Simulation summary

crystal & system & method & volume per atom [Å^3/atom] \\
\hline
inverse perovskite Ti$_{3}$InN & -1% (001) biaxial strain & DFT-PBEsol & 14 \\